First-principles data

At the PBEsol level, a Mg$_\text{In}$ center (next to 1 As and 3 Sb) in AlAsInSb (space group P3m1) (substitution level 1/8) shows a substitutional energy of -0.3 eV.

At the SevenNet-l3i5 (machine-learned potential) level, a P$_\text{O}$ center in infinite-layer CaCuO$_{2}$ (substitution level 1/16) shows a substitutional energy of 4.7 eV.

According to r²SCAN+rVV10, a Zn$_\text{Cu}$ center (9-fold site) in Cu$_{3}$KSe$_{2}$ (space group C2/m) (substitution level 1/18) has a substitutional energy of 0.5 eV.

According to r2SCAN, a B$_\text{O}$ center (site 2 of 3) in ferroferric oxide (space group Amm2) (substitution level 1/24) has a substitutional energy of 6.1 eV.

At the MACE-MPA-0 (machine-learned potential) level, a Se$_\text{I}$ center (site 2 of 4) in molybdenum triiodide (space group Pmmn) (substitution level 1/24) (remark: doubtful: it includes the strain energy of another functional's geometry) shows a substitutional energy of -0.1 eV.

At the BEEF-vdW level, an Ag$_\text{Si}$ center in C54 titanium disilicide (substitution level 1/24) (remark: doubtful: it includes the strain energy of another functional's geometry) shows a substitutional energy of 2.4 eV.

At the HSE06 level, a Ta$_\text{Hf}$ center in Cr$_{3}$Hf$_{2}$Mn (space group R-3m) (substitution level 1/8) shows a substitutional energy of -0.1 eV.

According to OFR2, a Pb$_\text{Rh}$ center in Ca$_{2}$Rh (space group Fm-3m) (substitution level 1/16) (remark: doubtful: it includes the strain energy of another functional's geometry) has a substitutional energy of -1.4 eV.